Calculations on the (111) surface of Zr3Zn3N in Fd-3m with r2SCAN yield a surface energy per unit area of 1.80 J/m^2.
Calculations on cubic Nb3TiN4 in Pm-3m with r2SCAN yield a volume of 10.5 Å³/atom.
With r2SCAN, we obtain for HfMo2 in Fd-3m a crystal elongation from the Wulff construction of 1, a flatness of the minimum-surface-energy crystal shape of 1, an area-averaged γ of the equilibrium crystal shape (ECS) of 2.90 J/m^2, an E_form (5 nm NP) of 0.230 eV atom⁻¹ and a sphericity Ψ of the equilibrium particle shape of 0.98.
Calculations on tetragonal Rh2NiCr(221) in P4/mmm with r2SCAN yield a surface energy per unit area of 2.33 J/m^2.
With the study of a defect (r2SCAN, against HSE06's band edges, with one trapped carrier's self-interaction removed), we obtain for a sodium dopant on a lead site in orthorhombic perovskite lead(II) zirconate in Pbam a mid-gap defect formation energy in the most favourable chemical-potential limit of -0.35 eV.
With r2SCAN, we obtain for rhombohedral Cu3RhMg2(20-25) in R-3m a surface energy per unit area of 1.52 J/m^2.
With the study of doping limits (r2SCAN+rVV10, against HSE06's band edges), we obtain for rhombohedral InCdSbTe in R3m an n-type dopability limit below the conduction-band minimum (CBM) of -0.26 eV and a min(n-type doping limit below CBM, p-type doping limit above VBM) of -0.26 eV.
With r2SCAN, we obtain for Ruddlesden-Popper Ba2ZrO4 in I4/mmm a ρ_calc of 6.02 g cm⁻³, an energy relative to the most stable decomposition products of -9 meV/atom and a cohesive energy per atom of 6.38 eV atom⁻¹.
Calculations on wurtz-stannite MgCu2SiS4 with HSE06 yield a hole Fermi surface complexity factor (HSE06) of 1.3, a smallest principal hole effective mass (HSE06) of 0.53 m_e, a HSE06 hole effective mass along the heaviest direction of 2.82 m_e, a HSE06 minimum direct VB1–VB2 splitting near the VBM of 0.14 eV, an assured hole Fermi surface complexity factor (HSE06) of 1.3 and an assured hole DOS mass mdh calculated with the HSE06 hybrid functional of 1.32 m_e.
With r2SCAN, we obtain for the (111) surface of NiB in Cmcm (no spin) a surface energy per unit area of 1.69 J/m^2.
Calculations on Mg4CdTl3 in P4/mmm with r2SCAN yield a magnetic moment per atom of 0.00 μB per atom.
With r2SCAN, we obtain for CuSbS2 in Pnma a ρ_calc of 4.64 g cm⁻³, an energy relative to the most stable decomposition products of 55 meV/atom and a cohesive energy per atom of 3.36 eV atom⁻¹. In the lab, CuSbS2 (Pnma) shows a density of 4.98 g/cm³ (orthorhombic).
With r2SCAN, we obtain for Cu3SnP7 in P21/m a ρ_calc of 4.50 g cm⁻³, an energy relative to the most stable decomposition products of 18 meV/atom and a cohesive energy per atom of 3.67 eV atom⁻¹.
With r2SCAN, harmonic, we obtain for AgCd in Pm-3m a lowest zone-center optical phonon frequency from r2SCAN (imaginary modes shown as negative) of 128 cm⁻¹, a highest Γ-point phonon frequency without LO-TO splitting (r2SCAN) of 128 cm⁻¹, a lowest r2SCAN vibrational frequency among modes that double the unit cell (negative for an imaginary mode) of -13 cm⁻¹, a softest unstable phonon frequency calculated with the r2SCAN functional (negative, or 0 if there is none) of -13 cm⁻¹ and a highest lattice vibrational frequency from the r2SCAN meta-GGA of 152 cm⁻¹.
With phonons alone in r2SCAN, at 300 K, we obtain for monoclinic V2Hf2C3 in C2/m a mean free path of conduction electrons at 300 K with the r2SCAN meta-GGA of 8.4 nm.
With r2SCAN, we obtain for the (103) surface of SrCu9Sn4 in I4/mcm a surface energy per unit area of 1.04 J/m^2.